Computed values

* triclinic BaAg(SeO4)2 (No. 2): r2SCAN and HSE06 electronic dielectric constant 3.48, phonon contribution to the static permittivity 5.61, optical refractive index 1.87, birefringence 0.284, R (below Eg) 0.091, αe 19.1 Å³ per formula unit